First-principles data

Task: estimate the PET-OMat-S+D3(BJ) (machine-learned potential) result for a neutral native sodium interstitial (Na(i)) in cubic elpasolite cesium sodium yttrium fluoride (30-atom supercell, elemental reference states).
Answer: formation energy 1.08 eV